non-crystalline Ga-Zn oxide of metal composition Ga:Zn = 1:2, Zn atom (neighbours O at 1.86, 1.93 and 1.94 Å; nearest metal Ga at 2.84 Å; 2.45 Å from the defect) at an O vacancy (charge +1; the missing O was bonded to 4 Zn; nearest metals Zn at 1.8 Å, Zn at 2.4 Å, Zn at 2.5 Å, Zn at 2.5 Å and Ga at 3.2 Å) / r2SCAN meta-GGA (remark: not checked against measurements; a learned potential made the glass; the isotropic part lacks core polarization; this form is never the stable one in HSE06) / Fermi contact term a_iso for ⁶⁷Zn: 24.6 MHz / zinc-67 principal hyperfine parameter A of smallest magnitude: 22.3 MHz / ⁶⁷Zn hyperfine coupling Ayy (intermediate-magnitude principal value): 23.0 MHz / largest-magnitude ⁶⁷Zn A-tensor principal component: 28.5 MHz
zinc-blende AlAs [F-43m], P migration by the interstitial mechanism, path: the lowest for long-range travel, charge -1 / r2SCAN meta-GGA (remark: not checked against measurements) / lowest eigenvalue of the saddle-point elastic dipole tensor relative to the orientation-averaged ground state (positive for lattice expansion): -7.2 eV / intermediate principal component of the activation elastic dipole, saddle point minus orientation-averaged ground state (positive if it expands the crystal): -2.3 eV / largest principal value of the saddle-point elastic dipole tensor relative to the orientationally averaged ground-state dipole tensor (positive for lattice expansion): 9.9 eV
the reaction HCHO* → CH2* + O* on W(110) / rev-vdW-DF2 / transition-state C–O bond length for the bond being broken: 1.86 angstrom / transition-state imaginary-mode wavenumber with immobile slab atoms, sign dropped: 493 cm-1 / net charge on the adsorbate at the saddle point (Bader partitioning): -1.28 e / E_ZPE(TS) − E_ZPE(IS): -0.06 eV
NbC [Fm3̄m], Nb vacancy (V(Nb)) diffusion, diffusion of a constituent element / RPBE on r²SCAN geometries (remark: not checked against measurements; the ideal crystal is unstable in this method; activation energies built on it missed their lab check) / 3D migration barrier: 4.83 eV
In-doped anatase TiO₂ with 2 In substituting for Ti and 1 oxygen vacancy per 24 formula units, lowest-energy config. found, stress = 0, s.g. Pmm2 / r²SCAN+rVV10 (remark: not checked against measurements) / avg. bond distance for Ti: 1.938 angstrom / shortest bond distance involving titanium: 1.745 angstrom / ECN of Ti: 5.8 / largest Ti displacement magnitude u_max from ideal positions: 0.25 angstrom / avg. bond distance for In: 2.122 angstrom / shortest bond distance involving indium: 2.045 angstrom
one Ti atom on free-standing monolayer h-BN with a single B vacancy, at 6% biaxial tension, where it lands, in a periodic sheet of 71 atoms / r²SCAN+rVV10 / HOMO energy relative to the vacuum level on the atom's side: -4.19 eV / ε_LUMO relative to E_vac on the atom's side: -2.39 eV
Ge, P–As defect pair (P(Ge)–As(Ge)), ground-state configuration in each charge state / HSE06 hybrid DFT (remark: the pair may not be bound) / ε(+2/+1) − E_VBM at ΔV/V = -1.5% (hydrostatic): 0.207 eV / ε(+2/+1) − E_VBM at ΔV/V = +1.5% (hydrostatic): 0.190 eV / charge transition level ε(+2/+1) relative to the VBM at -2% biaxial strain in the (001) plane, most favorable defect orientation: 0.097 eV / ε(+2/+1) − E_VBM for the lowest-energy orientation under [110] uniaxial stress at -1% strain: 0.101 eV / ε(+2/+1) − E_VBM for the lowest-energy orientation under [110] uniaxial stress at +1% strain: 0.115 eV
gas-phase diatomic ZrBr dissociating to Zr + Br / B2GP-PLYP-D3(BJ)//ωB97X-D3(BJ) (remark: not checked against measurements; includes a large, rough spin-orbit shift; a ground state's spin is unsure; an atom's spin-orbit lowering may be too small) / bond dissociation energy at 0 K: 4.02 eV
clean monoclinic ZrO₂(1̄11), ordered monolayer of the thiol C18H38S (R-SH → RS* + H*, R = octadecyl, H* on a surface anion), areal density 4.51 nm⁻², 2-molecule supercell / r²SCAN+rVV10 on rev-vdW-DF2 geometries (remark: this kind of calculation missed its lab check; such changes were mostly too negative; protons moved, so the layer isn't quite the equation's product) / surface-dipole contribution to the work function change on coating (vacuum-level step, no band bending): -0.49 eV
Cu6 cluster on freestanding monolayer MoS₂ with one in 16 top S atoms missing, without surface reaction / DFT (PBEsol) (remark: the same calculation in r2SCAN+rVV10 missed its lab check; the flat form isn't level) / energy of the heaped or upright form less the flat-lying form: -1.20 eV
gas-phase dissociative ionization e⁻ + SiH3CH2SiH2Me → CH3SiH2CH2SiH2⁺ (rearranged) + H + 2 e⁻, parent molecule: 1,3-disilabutane / PBE0-D3(BJ)//ωB97X-D3(BJ) (remark: not checked against measurements) / thermochemical threshold at 0 K: 9.96 eV
gaseous TiCl3(NHtBu), name: (tert-butylamido)trichlorotitanium / ωB97M-V//ωB97X-D3(BJ) / anion relaxation energy (E_relaxed − E_neutral geometry): -0.52 eV
single interstitial Tl atom in a-Pd₇₈Cu₆Si₁₆, relaxed from the largest voids, site-averaged / r2SCAN meta-GGA (remark: this method missed its lab check; a learned potential made the glass; single hops understate the barrier to diffusion) / lowest single-hop migration barrier: 0.95 eV
displacement of H₂O from [Ga(H₂O)₆]³⁺ by C₃H₃NS to form [Ga(C₃H₃NS)(H₂O)₅]³⁺ in aqueous solution, ligand, in any protonation state: thiazole / ωB97M-V/SMD//B3LYP-D4 with 12 explicit outer waters plus a DLPNO-CCSD(T) correction found without them (remark: the same calculation in ωB97M-V/SMD missed its lab check; the method's mean absolute error on like measurements is 2.3 log units) / log K for binding at 25 °C: 6.0
O vacancy close to the Si(110)/SiO₂ interface, d = 3.5 Å from interface 1 into a-SiO₂, local coordination 2 × Si / TASK (remark: one site in one model; shallow levels aren't counted) / equilibrium charge state for any Fermi level position in the Si gap: 0.00 e
InGaZnO₄ in the amorphous phase, O atom (bonded to 2 In and 2 Zn; 2.80 Å from the defect) at interstitial H (charge -1; as H on metal; nearest metals Zn at 1.6 Å, Zn at 1.8 Å, Ga at 2.6 Å, Zn at 2.7 Å and In at 3.2 Å) / HSE06 on r²SCAN geometries (remark: such values missed their lab check; a learned potential made the glass; usually not the lowest form at this charge) / ¹⁷O C_Q: 3.67 MHz